DFT results

HSE06 predicts that the W_Hf-Sn_Hf complex in monoclinic HfO2 in P2_1/c has an ε(2-/3-) − E_v of 5.44 eV and an E_c − ε(2-/3-) of 0.25 eV.
HSE06 gives H_i in RhAs2 in P2_1/c (remark: further charges may be stable) an ε(+/-) − E_v of 0.64 eV and an E_c − ε(+/-) of 0.09 eV.
HSE06 gives Se_i in chalcopyrite AgGaSe2 an ε(+/0) − E_v of 0.27 eV and an E_c − ε(+/0) of 1.13 eV.
HSE06 gives Ag_i in AgMoO2(PO4) in P2_1/c (remark: further charges may be stable) an ε(+/0) − E_v of 2.71 eV and an E_c − ε(+/0) of 0.65 eV.
r2SCAN with HSE06 band edges gives O_N in Na4CdU3N8 in R-3m (site 18h at 0.15 0.85 0.1) an ε(+/0) − E_v of 1.25 eV and an E_c − ε(+/0) of 1.02 eV.
HSE06 gives V_Al in ordered In0.5Al0.5N in Pna2_1 (remark: further charges may be stable) an ε(3+/2+) − E_v of 0.99 eV, an E_c − ε(3+/2+) of 1.79 eV, an ε(2+/+) − E_v of 1.64 eV, an E_c − ε(2+/+) of 1.14 eV, an ε(+/-) − E_v of 1.99 eV and an E_c − ε(+/-) of 0.79 eV.
HSE06 predicts that H_i in orthorhombic-I ZrO2 in Pbca has an ε(+/-) − E_v of 4.22 eV and an E_c − ε(+/-) of 1.16 eV.
HSE06 predicts that F_O in SrGa2Si2O8 in P2_1/c (site 4e at 0.27 0.64 0.01) has an ε(+/-) − E_v of 4.58 eV and an E_c − ε(+/-) of 1.39 eV.
r2SCAN with HSE06 band edges gives K_Ba in BaSi7P10 in P1 (remark: further charges may be stable) an ε(0/-) − E_v of 0.36 eV and an E_c − ε(0/-) of 1.02 eV.
DD-RSH-CAM predicts that V_H in Cs4Mg3H10 in Cmce (site 8f at 0 0.26 0.35) has an ε(+/0) − E_v of 3.60 eV, an E_c − ε(+/0) of 2.05 eV, an ε(0/-) − E_v of 4.76 eV and an E_c − ε(0/-) of 0.89 eV.
r2SCAN with HSE06 band edges predicts that C on N's site in Cs2Pd(N3)4 in P21/c (site 4e at 0.29 0.63 0.39) (remark: further charges may be stable) has an ε(0/-) − E_v of 1.70 eV and an E_c − ε(0/-) of 1.31 eV.
r2SCAN with HSE06 band edges gives N_O in MgGe2O5 in P-1 (site 2i at 0.41 0.2 0.0) an ε(0/-) − E_v of 2.54 eV and an E_c − ε(0/-) of 2.12 eV.